DFT results

Task: estimate the DFT-HSE06 result for a Si dangling bond (backed by two Si and one Ge) near the interface of nitrided SiO2 on Si0.75Ge0.25(110) strained to Si (0.7 Å into the Si0.75Ge0.25 from interface 1) (remark: one site in one model; shallow levels aren't counted).
Answer: stable charge with the Fermi level at the VBM of Si0.75Ge0.25 0.00 e and stable charge with the Fermi level at the CBM of Si0.75Ge0.25 -1 e

Q: What does DFT-r2SCAN give for V_Ge near the interface of a pseudomorphic Si0.75Ge0.25 epilayer on Si(001) (2.1 Å deep in Si0.75Ge0.25, measured from interface 1, 4-fold coordinated by Si) (remark: one site in one model; shallow levels aren't counted; a nearby site is lower; a lower state of another sort isn't counted)?
A: The stable charge with the Fermi level at the VBM of Si0.75Ge0.25 is 0.00 e and the stable charge with the Fermi level at the CBM of Si0.75Ge0.25 is -2 e.